First-principles data

Q: What does PBEsol give for Sn substituting for Al in Hf3Rh2CuGaAl2 in Cm (1 in 6)?
A: The energy of substitution is 0.37 eV.

Q: What does WC give for CoNiSi4 in Pmmn?
A: The density of states within about 0.4 eV of the Fermi energy is 0.200 states/eV per atom.

Task: estimate the HSE12s result for Hf substituting for Ta (site 1 of 2) in Ta4SnC2As in P-6m2 (1 in 16).
Answer: density of states within about 0.4 eV of the Fermi energy 0.338 states/eV per atom

Task: estimate the r2SCAN result for monoclinic Mg4Ag5AuInHg in P2/m, no. 10.
Answer: bulk modulus B 78 GPa

Task: estimate the PBEsol result for monoclinic GaAlS2Se in Cm, no. 8.
Answer: volume 22.5 Å³/atom

Task: estimate the PBEsol result for Hf on the Ti site (HfTi) in cubic TiRhCu4 in F-43m, no. 216 (1 in 4).
Answer: energy of substitution -0.65 eV

Task: estimate the HSE06 result for Se on the Sb site (SeSb) in hexagonal Sr3BSbO3 in P63/mmc, no. 194 (1 in 6) (remark: doubtful: it includes the strain energy of another functional's geometry).
Answer: energy of substitution 0.08 eV

Task: estimate the r2SCAN+D3(BJ) result for a sheet of HfS2 in R-3m (4 layers).
Answer: E_vac − E_CBM 5.21 eV

Q: What does LDA give for the (100) surface of PtAu3 in I4/mmm (10.3 Å film) (remark: doubtful: it includes the strain energy of another functional's geometry)?
A: The surface energy γ is 1.88 J/m².

Task: estimate the HSE06 result for a neutral W monovacancy (v_W) in tetragonal VWIr2 in P4/mmm, no. 123 (32-atom cell, from the pure elements) (remark: doubtful: it includes the strain energy of another functional's geometry).
Answer: energy of formation 3.36 eV

Q: What does PBEsol+DMFT give for Ru on the Fe site (RuFe) in cubic FeAl in Pm-3m, no. 221 (1 in 16)?
A: The max. long-lived d moment (PM state) is 0.812 μ_B and the maximum short-time (τ = 0) d-shell moment is 1.833 μ_B.

Task: estimate the HSE12 result for a neutral Fe monovacancy (VFe) (site 3 of 3) in monoclinic Li4NbFe3O12 in P2, no. 3 (40-atom cell) (remark: not the ground state; doubtful).
Answer: calculated maximum gap around the Fermi energy 1.132 eV, calculated energy of the lowest unoccupied state relative to the highest occupied state 1.132 eV, cell spin magnetic moment 10 μ_B and maximum local spin moment 2.901 μ_B

Task: estimate the optPBE-vdW result for Ru on the Al site (RuAl) (site 2 of 2) in D022 TiAl3 (1 in 27).
Answer: density of states within about 0.4 eV of the Fermi energy 0.519 states/eV per atom

Task: estimate the HSE06 result for the (101) surface of Ta4Nb5Rh in P4/mmm (9.6 Å film).
Answer: workfunction 3.61 eV

Q: What does MACE-MPA-0 (machine-learned potential) give for PdSeS in P213?
A: The bulk modulus B is 69 GPa.

Q: What does AM05 give for monoclinic Sc4Te5Se in C2, no. 5?
A: The hole effective mass (harmonic mean over directions) is 0.183 m_e.

Q: What does r2SCAN+rVV10+SOC give for Se substituting for P (next to 2 Ga and 2 In) in In3Ga2P2As3 in Cm (1 in 6) (remark: doubtful: it includes the strain energy of another functional's geometry)?
A: The energy of substitution is 0.38 eV.

Q: What does HSE06 give for a neutral Al monovacancy (VAl) (next to 6 Al, 6 Co and 2 Cu) in orthorhombic Co5CuAl6 in Cmmm, no. 65 (36-atom cell, from the pure elements) (remark: doubtful: it includes the strain energy of another functional's geometry)?
A: The energy of formation is 3.20 eV.

Q: What does LDA give for Sb on the Te site (SbTe) in trigonal CsRbTeSe in P3m1, no. 156 (1 in 9) (remark: doubtful: it includes the strain energy of another functional's geometry)?
A: The energy of substitution is 1.48 eV.

Q: What does LDA give for a (10-10) film of Hf6Sb2As (about 13 Å thick (on the ordered crystal's own axes))?
A: The density of states within about 0.2 eV of the Fermi energy is 0.669 states/eV per atom.

Task: estimate the HISS result for I substituting for Se in 1T-VSe2 in P-3m1 (1 in 18).
Answer: cell spin magnetic moment 11.05 μ_B and maximum local spin moment 1.945 μ_B

Task: estimate the r2SCAN result for the (100) surface plane of orthorhombic SrSeO3 in Pnma, no. 62 (18.7 Å film).
Answer: E_vac − E_CBM 1.55 eV

Q: What does HSE06 give for monoclinic Zn2WO4 in C2/c, no. 15?
A: The calculated maximum gap around the Fermi energy is 2.074 eV and the calculated energy of the lowest unoccupied state relative to the highest occupied state is 2.074 eV.

Q: What does mBEEF give for tetragonal NaZnAsO4 in I-4, no. 82?
A: The calculated minimum direct band gap is 3.893 eV.

Q: What does r2SCAN give for the (11-20) surface plane of rhombohedral BaNi3 in R-3m, no. 166 (10.2 Å film) (remark: doubtful: the cells may be in different spin or electronic states, so their differences needn't come from the stated change)?
A: The surface energy γ is 1.24 J/m².

Q: What does HSE06 give for monoclinic Ti2ZrMoSe3S5 in Cm, no. 8?
A: The magnetic moment is 0.17 μB/atom.

Task: estimate the r2SCAN result for a neutral Ge interstitial (Ge_i) in tetragonal CaRh2Ge2 in I4/mmm, no. 139 (25-atom cell).
Answer: density of states within about 0.4 eV of the Fermi energy 0.397 states/eV per atom

Task: estimate the optB88-vdW result for Hf5IrGa2 in Fmmm.
Answer: density of states within about 0.4 eV of the Fermi energy 1.024 states/eV per atom

Q: What does AM05 give for the (110) surface plane of tetragonal ZrGeO4 in I41/amd, no. 141 (7.1 Å film)?
A: The E_vac − E_CBM is 3.92 eV.

Task: estimate the PBEsol result for trigonal BaSr2Zr2PbO9 in P3m1, no. 156.
Answer: hole effective mass (harmonic mean over directions) 1.312 m_e

Task: estimate the HSEsol result for Re on the Ti site (ReTi) in AlB2-type TiB2 (1 in 8).
Answer: density of states within about 0.4 eV of the Fermi energy 0.195 states/eV per atom

Q: What does r2SCAN give for Sc2Ag2Ti2Se7S in Cm?
A: The mass density is 5.006 g/cm³, the mean nearest-neighbour distance is 2.552 angstrom, the a-axis length is 13.45 angstrom, the unit-cell edge length b is 7.577 angstrom, the unit-cell parameter c is 7.881 angstrom and the lattice parameter β (conventional cell) is 125.4 degrees.